DFT results

When a vacant Ba site (VBa) in Ba₃Sb₂S₇ (#15) (8f (0.13, 0.26, 0.44), growth conditions giving the lowest defect formation energy) is calculated with r2SCAN+rVV10 with HSE06 band edges (remark: further charges may be stable), the defect formation energy at mid-gap is 1.48 eV.